[N12] Hf₄Co₂NiPt [Pm], (1+1) SL: calculated energy band gap = 0.00 eV
[DFT-PBEsol] ordered Ba₀.₅Sr₀.₅NiS₃ [P3̄m1], (2+2) SL: calculated energy band gap = 0.00 eV
[DFT (LDA)] BSe, 2D sheet, two monolayers in the same orientation, selenium above selenium: calculated energy band gap = 2.38 eV
[HISS+SOC] UAs2O6 [C2/m]: calculated energy band gap = 3.70 eV
[N12] ordered Nb₂Co₂In₀.₅Ga₀.₅ [P4/m], (1+1) SL: calculated energy band gap = 0.00 eV
[DFT-PBEsol] TaZrInAl [P4mm]: calculated energy band gap = 0.00 eV
[DFT-HSE06] CrWB8 [P2/m], 1 + 1 superlattice: calculated energy band gap = 0.00 eV
[LAK] CoNiSi₂ [Pmn2₁], (2+2) SL: calculated energy band gap = 0.00 eV